hydroxylated α-cristobalite SiO$_2$(101) (single silanols, 4.9 OH/nm²), band of the C-C stretch of CH bonded to two C and Hf (mixed with the bend of CH bonded to two C and Hf; C-C stretch of CH3 bonded to C; the highest in wavenumber of 3 such; 2 modes per cell) at the reacting site after the step O-H* + Hf(MeCp)2Me(OMe) → O-Hf(MeCp)2(OMe)* + CH4, A$_{cell}$ = 1.6 nm²
functional: rev-vdW-DF2
remark: not checked against measurements; the product may have lower forms
infrared intensity (per cell, field normal to the surface): 1.3 km/mol

N_O in low-density a-InGaZnO$_4$ (4.75 g/cm³), oxygen site, original nearest neighbors: Ga 1.84 Å, In 2.04 Å, In 2.11 Å
functional: r2SCAN meta-GGA
remark: a learned potential made the glass; not checked against measurements, and a related check on crystals missed; a single hole may be bound too weakly; one site in one model
effective correlation energy U: 0.21 eV

clean InAs(001)-(2×4)β2, reaction Si2H6(g) → SiH3* + SiH3* (dissociative adsorption; SiH3 goes to the In atom and SiH3 to the As atom) at a threefold atom at the trench's edge and the dimer atom that it bears (bare In and bare As), lateral cell area of 2.96 nm²
functional: HSE06-D3(BJ)//r2SCAN+rVV10
remark: r2SCAN+rVV10 missed its lab check on barriers; the path's product lies well above the lowest
reverse barrier: 0.87 eV

the aqueous reaction HF + Si(OH)3(OGeF3) → Si(OH)4 + GeF4, undissociated molecules at 1 mol/L in pure water, no explicit solvent
functional: r2SCAN-D4/SMD//B3LYP-D4
remark: checked against only a few measurements; the continuum hydrates HF too weakly
Gibbs energy of reaction at 25 °C: -9.0 kJ/mol

t-phase Hf$_{0.5}$Zr$_{0.5}$O$_2$ (space group P42/nmc) with 6.25 cation% Sr and 6.25 cation% W, σ = 0, single SQS configuration, Hf$_{14}$Zr$_{14}$Sr$_2$W$_2$O$_{64}$
functional: DFT (PBEsol)
remark: the same calculation in r2SCAN+rVV10 missed its lab check; the tetragonal cell is distorted, and is tetragonal only on average
energy relative to the polar Pca21 phase: -3.6 meV per formula unit

a-Al$_2$O$_3$/a-In$_3$GaZn$_2$O$_8$ stack, added F atom (bonded to 1 Al at 1.80 Å and 1 In at 2.12 Å with an angle of 128°; 0.8 Å into the amorphous In3GaZn2O8 from the interface) at an O vacancy with added 2 F (charge 0; 0.7 Å into the amorphous In3GaZn2O8 from the interface) in a stack
functional: HSE06 ΔSCF
remark: atoms' shifts narrowly missed their lab check; one small model of the interface
core-level F 1s binding energy (from the valence band maximum of amorphous In3GaZn2O8, calibrated to one measured line): 682.78 eV

gaseous MoO2(CH3O)(acac), acac: acetylacetonate
functional: ωB97X-D3(BJ)
dipole moment: 6.78 D

C on O's site with added H near the interface of amorphous SiO2 on β-Ga2O3(-201), β-Ga$_2$O$_3$, d = 3.2 Å from interface 1
functional: TASK
remark: one site in one model; a metastable level in HSE06; the same calculation in HSE06 missed its lab check
transition level above valence band of β-Ga2O3 (+2/+1): 1.21 eV
transition level above valence band of β-Ga2O3 (+1/0): 1.84 eV